First-principles data

[MACE-MPA-0 (machine-learned potential)] Mo3WTe7S (Pm) (remark: doubtful: it includes the strain energy of another functional's geometry): energy of mixing ΔE_mix (reference states: WMo3Te8 and WMo3S8, both in space group Pm) = 25.82 meV per atom